DFT results

Calculations on CdSnSb2 (cadmium tin antimonide) (space group P3m1) (at 3 GPa) with PW91 yield a density of states N(E) averaged over approximately EF ± 0.2 eV of 0.255 states/eV per atom and an average Fermi velocity of 3.444 10⁵ m/s.
With DFT-PBE, we obtain for Hf2SnSe6 (hafnium tin selenide) (space group Immm) (at 2 GPa) a density of states N(E) averaged over approximately EF ± 0.2 eV of 0.414 states/eV per atom.
With DFT-PBE, we obtain for ZrRuCo2Si4 (zirconium ruthenium cobalt silicide) (space group Pm) (at 8 GPa) a density of states N(E) averaged over approximately EF ± 0.2 eV of 0.478 states/eV per atom.
Calculations on NiCuSe2S2 (space group P2/m) (under +6.75% shear between [010] and [100]) with RPBE yield a density of states N(E) averaged over approximately EF ± 0.2 eV of 0.553 states/eV per atom.
With r2SCAN+rVV10, we obtain for the Co-Ni compound Co3Ni2 (space group C2/m) a density of states N(E) averaged over approximately EF ± 0.2 eV of 0.759 states/eV per atom, a spin polarization near the Fermi level of -64.54 % and a largest local magnetic moment (spin contribution) of 1.899 Bohr magnetons.
Calculations on ordered ReS1.5Se0.5 (space group P3m1) with r2SCAN+rVV10 yield a density of states N(E) averaged over approximately EF ± 0.2 eV of 0.931 states/eV per atom.
Calculations on fluorite-type CoSi2 (space group Fm-3m) (+0.75% biaxial strain in the (001) plane) with LDA (VWN) yield a density of states N(E) averaged over approximately EF ± 0.2 eV of 0.353 states/eV per atom and an average Fermi velocity of 7.313 10⁵ m/s.
With DFT-PBEsol, we obtain for Pr2CN2O2 (space group P-3m1) (+1.5% strain applied along the [11-20] axis) a density of states N(E) averaged over approximately EF ± 0.2 eV of 1.695 states/eV per atom, a spin polarization near the Fermi level of 100 %, a largest local magnetic moment (spin contribution) of 1.875 Bohr magnetons, an E(ε) − E(0) of 0.668 meV atom⁻¹ and a longitudinal stress in uniaxial tension (+) or compression (−) of 1.777 GPa.
Calculations on AuS (space group P63mc) with DFT-PBE yield a density of states N(E) averaged over approximately EF ± 0.2 eV of 0.676 states/eV per atom and an average Fermi velocity of 4.706 10⁵ m/s.
Calculations on VNiSi (vanadium nickel silicide) (space group F-43m) (with the lattice vectors of TaNiSi) with DFT (LDA) yield a density of states N(E) averaged over approximately EF ± 0.2 eV of 1.433 states/eV per atom, an average Fermi velocity of 1.237 10⁵ m/s, a spin polarization near the Fermi level of 81.29 % and a largest local magnetic moment (spin contribution) of 0.763 Bohr magnetons.
With DFT-r2SCAN, we obtain for In2TeN (space group Imma) a density of states N(E) averaged over approximately EF ± 0.2 eV of 0.432 states/eV per atom.
Calculations on A15 Ti3Ir (space group Pm-3n) (-2.4% strain applied along the [111] axis) with DFT-PBE yield a density of states N(E) averaged over approximately EF ± 0.2 eV of 1.296 states/eV per atom, an E(ε) − E(0) of -0.418 meV atom⁻¹ and a longitudinal stress in uniaxial tension (+) or compression (−) of -0.905 GPa.